Simulation summary

DD-RSH-CAM run on γ-InSe, phosphorus interstitial (P_i) finished: nearest-neighbour distance dNN of P (neighbour: Se), charge +1 = 2.32 Å, nearest-neighbour distance dNN of P (neighbour: In), charge 0 = 2.47 Å, nearest-neighbour distance dNN of P (neighbour: In), charge -1 = 2.44 Å
DFT-PBEsol run on BaSnO3 perovskite, (001) film at +2% biaxial strain, space group Fmmm (remark: not checked against measurements; its symmetry isn't settled) finished: calculated E_gap = 0.81 eV
LAK ΔSCF on r2SCAN geometries run on a-In-Ga-O (cation ratio In:Ga = 3:1), Ga atom (neighbours O at 1.84, 1.85 and 1.89 Å; H at 1.59 Å; nearest metal In at 2.99 Å; 1.59 Å from the defect) at an O vacancy holding one H (charge +1; as H on metal; the missing O was bonded to 3 In and 1 Ga; nearest metals Ga at 1.8 Å, In at 2.3 Å, In at 2.4 Å, In at 2.8 Å and In at 3.7 Å) (remark: not checked against measurements; a learned potential made the glass; without the cell's charged background, about 0.2 eV higher per unit of positive charge) finished: Ga 2p core-level binding energy shift relative to the Ga average in the defect-free film = 0.31 eV
DFT-r2SCAN run on InGaZnO4 quenched into the amorphous state at 270 K ps⁻¹, 14 non-hydroxyl O atoms (those within 4 Å of the defect) at interstitial H (charge +1; as a hydroxyl; nearest metals Ga at 2.3 Å, Zn at 2.5 Å, Zn at 2.6 Å, Ga at 2.6 Å and Zn at 2.8 Å) (remark: not checked against measurements; a learned potential made the glass; includes a lasting rearrangement of the glass; without the cell's charged background, about 0.2 eV higher per unit of positive charge) finished: initial-state ⟨EB(defect) − EB(no defect)⟩ for the O 1s level of the same atoms = 0.09 eV
transition-state theory on r2SCAN+rVV10 run on Mo (110), bare, reaction MoO2Cl2 → MoO2Cl* + Cl* at a full inhibitor layer of butylphosphonic acid (bound by BuPO3H2 → PC4H10O3* + ½ H2; 5.9 per nm²), lateral cell area 1.54 nm², under 10 Pa of gas (remark: not checked against measurements; from a constrained structure, not a true saddle; its electronic state is in doubt; the adsorbed precursor is ionized, so this holds only at about one per cell; the final products' energy is unknown; the inhibitors move aside, over an unknown barrier; with estimated vibrations) finished: log10(r_net / s⁻¹) per site at 250 °C, competing reactions neglected = -47.7, log10(r_net / s⁻¹) per site at 400 °C, competing reactions neglected = -37.3, log10(r_net / s⁻¹) per site at 550 °C, competing reactions neglected = -30.7
harmonic transition-state theory on rev-vdW-DF2 run on the reaction Al(CH3)3Br* → Al(CH3)2Br* + CH3* on Al-terminated γ-TiAl(110) (remark: this method missed its lab check on barriers) finished: log10(kf/s⁻¹) at 200 °C = 5.3, log10(kf/s⁻¹) at 300 °C = 6.5, log10(kf/s⁻¹) at 400 °C = 7.2, log10 of the site-normalized backward rate constant in s⁻¹ at unit coverages, 300 °C = 2.3
optB88-vdW//rev-vdW-DF2 run on bond scission in SiH3N(CH3)2* yielding SiH2N(CH3)2* + H* on hexagonal MoSi2(10-11) terminated by Si atoms (remark: not checked against measurements; the surface itself rearranges) finished: ΔE_rxn (species adsorbed separately) = -1.08 eV
ωB97M-V//r2SCAN+rVV10 run on a-Al2O3 with an areal fluorine density of 7.2×10¹⁴ cm⁻², reaction Al(HCOO)2* + F* → Al vacancy + AlF(HCOO)2(g) at a top Al atom (originally bonded to 2 O and 2 F), periodic surface cell, 1.11 nm² in area (remark: not checked against measurements; a state may be metastable; one patch of a glass that a learned potential made; the surface is metastable, as it has a lower form) finished: desorption energy of the etching product = 3.22 eV
ωB97M-V//ωB97X-D3(BJ) run on the gas-phase ion-pair formation e⁻ + CH2(SiH3)2 → CH2SiH3⁺ (rearranged) + SiH3⁻ + e⁻, parent molecule: 1,3-disilapropane (remark: not checked against measurements) finished: reaction threshold energy from thermochemistry at 0 K = 9.18 eV
DFT-r2SCAN run on amorphous Ga2O3, Ga atom (bonded to 4 O; 3.90 Å from the defect) at an O vacancy (charge 0; the missing O was bonded to 4 Ga; nearest metals Ga at 1.5 Å, Ga at 1.8 Å, Ga at 2.3 Å, Ga at 2.3 Å and Ga at 3.4 Å) (remark: such values missed their lab check; a learned potential made the glass) finished: ⁷¹Ga C_Q = -19.1 MHz, asymmetry parameter η of the electric field gradient tensor = 0.19
HISS run on oxygen monovacancy in the near-interface region of nitrogen-incorporated SiO2 on the 4H-SiC polar faces, nitrided SiO2/4H-SiC(0001) interface 1 (Si face), 5.5 Å into the a-SiO2, site coordinated by 2 Si (remark: one site in one model; one charge is only metastable; not converged with the cell's size; the same calculation in HSE06 missed its lab check) finished: ε(+1/0) − E_VBM, 4H-SiC = -0.22 eV
ωB97M-V//r2SCAN+rVV10 with a CCSD(T) cluster correction run on Cl-terminated Si(100)-(2×1), one Cl per dimer atom, etch step (*Si)SiCl3 → *SiCl + SiCl2(g) (SiCl2 leaving; once the site has reacted with 2 HCl), periodic surface cell, 1.18 nm² in area (remark: not checked against measurements; includes the strain of a crowded layer) finished: energy change of the surface reaction up to the adsorbed products, without desorption = 0.99 eV